Crystal; Symmetry; Theory; Electronic density of states near the Fermi level (within about 0.4 eV) [states/eV per atom]
ordered Ta0.5Nb0.5WSe4; P-6m2; LDA; 0.375